Computed values

r2SCAN run on cubic V6NiSb in #200 (remark: metallic, and in good metals electrons carry most of the heat) finished: B/G = 2.10, longitudinal sound velocity = 6.49 km s⁻¹, transverse sound velocity = 3.50 km s⁻¹, Debye-averaged speed of sound = 3.91 km s⁻¹, characteristic Debye temperature Θ = 486 K, lower limit of lattice thermal conductivity = 1.3 W m⁻¹ K⁻¹
r2SCAN run on rhombohedral Rb2Zn3RuF12 in #166 finished: E_form = -2.54 eV atom⁻¹
r2SCAN run on rhombohedral SnAs3 in #166 finished: calculated band gap with SOC = 0.00 eV
r2SCAN shifted to the HSE06 gap run on LaAuOTe in Cmme finished: refractive index n along [100] at λ = 589 nm = 3.47, b-axis refractive index at 589 nm = 3.24, index of refraction for c-polarized light (589 nm) = 3.19
r2SCAN run on trigonal NaCuMnSe2 in #156 finished: in-plane (ab) electron effective mass = 0.21 mₑ, me*[001] = 0.32 mₑ
r2SCAN+rVV10 run on monoclinic NaHgGaBr4 in #12 finished: Bader partial charge averaged over Na sites = 0.88 e, Bader partial charge averaged over Hg sites = 0.00 e, Bader partial charge averaged over Ga sites = 1.40 e, Bader partial charge averaged over Br sites = -0.57 e
r2SCAN+rVV10 run on rhombohedral Sr2IrCu in #160 finished: spectral reflectance R(λ) at 450 nm = 45 %, spectral reflectance R(λ) at 550 nm = 40 %, spectral reflectance R(λ) at 633 nm = 43 %, spectral reflectance R(λ) at 650 nm = 43 %
r2SCAN run on Ba6PtIn2O in Fm-3m finished: reflectance dip wavelength = 410 nm, R at the reflectance dip = 26 %
r2SCAN+U run on Pr2CoTiO6 in P21/c finished: B/G = 2.28, longitudinal sound velocity = 6.42 km s⁻¹, transverse sound velocity = 3.38 km s⁻¹, Debye-averaged speed of sound = 3.78 km s⁻¹, characteristic Debye temperature Θ = 488 K, lower limit of lattice thermal conductivity = 1.4 W m⁻¹ K⁻¹
r2SCAN+rVV10 run on GaAl3Sb4 in P-43m, 121Sb Mössbauer spectrum finished: Sb isomer shift δ (vs. InSb) = 1.28 mm/s, e²qQ for Sb = -2.84 mm/s, EFG tensor eigenvalue Vzz for Sb = 6.49 ×10²¹ V/m², quadrupole asymmetry parameter for antimony = 0.00
r2SCAN run on Mg4P6N12S in I-43m finished: EFG tensor eigenvalue Vzz for N = 5.64 ×10²¹ V/m², quadrupole asymmetry parameter for nitrogen = 0.63, magnitude of e²qQ/h at the N site = 2.79 MHz, highest ν_NQR(N) = 2.53 MHz, EFG tensor eigenvalue Vzz for S = 0.00 ×10²¹ V/m²
r2SCAN run on tetragonal ScTaFe2 in #123 finished: ⟨V_Bader⟩(Sc) = 9.7 Å³, ⟨V_Bader⟩(Ta) = 15.6 Å³, ⟨V_Bader⟩(Fe) = 16.0 Å³
r2SCAN shifted to the HSE06 gap run on rhombohedral Cs2NaSc3F12 in #166 finished: n⊥c (λ = 589 nm) = 1.43, index of refraction for c-polarized light (589 nm) = 1.48
r2SCAN run on orthorhombic Ca2Cu3P4 in #72 finished: maximum ρλ over the transport axes = 32.7 ×10⁻¹⁶ Ω m²
r2SCAN run on tetragonal ErNi4P2 in #136 finished: maximum ρλ over the transport axes = 19.7 ×10⁻¹⁶ Ω m²
r2SCAN run on SrTi4(AsO4)6 in R-3 finished: shear modulus μ = 44.1 GPa, Young modulus = 106 GPa, lateral contraction ratio ν = 0.20, calculated density = 3.75 g/cm³, modulus of hydrostatic compression = 56.2 GPa, Ranganathan–Ostoja-Starzewski anisotropy index = 0.44
r2SCAN run on Ta4MoRh in P4/mmm finished: EFG tensor eigenvalue Vzz for Mo = 0.48 ×10²¹ V/m², quadrupole asymmetry parameter for molybdenum = 0.00, magnitude of e²qQ/h at the Mo site = 0.253 MHz, highest ν_NQR(Mo) = 0.076 MHz, EFG tensor eigenvalue Vzz for Rh = -9.19 ×10²¹ V/m², quadrupole asymmetry parameter for rhodium = 0.00
r2SCAN+rVV10 run on Cs3Ag4Cl9 in R-3m finished: Ag–Cl nearest-neighbor distance = 2.57 Å, Cs–Cl nearest-neighbor distance = 3.45 Å
r2SCAN+rVV10 run on monoclinic Tl2UO2Cl4 in #12 finished: E_form = -2.04 eV atom⁻¹
HSE06 run on CsCu2ICl2 in P21/m finished: calculated E_gap = 3.59 eV
r2SCAN run on CoNi3 in Pmmm finished: E_form = 0.00 eV atom⁻¹
HSE06 run on triclinic CsSnS3 in #2 finished: calculated minimum direct band gap = 2.86 eV, calculated band gap with SOC = 2.72 eV, calculated smallest direct gap including spin–orbit coupling (SOC) = 2.86 eV; vs measured: band gap = 2.44 eV (triclinic)
r2SCAN run on orthorhombic PbNb2F11 in #72 finished: μ0M = 0.053 T, Fermi-level spin polarization = 100 %
r2SCAN+U run on orthorhombic Fe5Ge3O12 in #43 finished: ⟨V_Bader⟩(Fe) = 9.0 Å³, ⟨V_Bader⟩(Ge) = 7.8 Å³, ⟨V_Bader⟩(O) = 13.0 Å³